{"formula": "HfO₂", "sg": "I4₁/amd", "case": "lattice fixed to that of AmO₂", "observed": "unstrained HfO2 (phase not stated): band gap 5.8 eV (approximate value)", "xc": "DFT-HSE06", "calculated electronic band gap [eV]": 5.44}